DFT results

crystal	functional	ideal work of separation (W_sep) [J/m^2]	shortest interfacial contact distance [Å]	potential step due to the interface dipole [eV]
cubic PbSe (100)/tetragonal CaHI (001) junction	r²SCAN+rVV10	0.243	3.68	0.0100